At the PBEsol on r²SCAN+rVV10 geometries level, a free-standing (10-10) film of 4 cation layers cut from hexagonal (P-3m1) La2O3 (indexed on a 3.9 × 3.9 × 6.1 Å cell, 2×1 cell, with 5 H2O taken up on each face per 48 Å² cell) (remark: not checked against measurements) shows a ΔE relative to bulk P-3m1 hexagonal phase and free H₂O (0 K) of -360.5 meV per cation.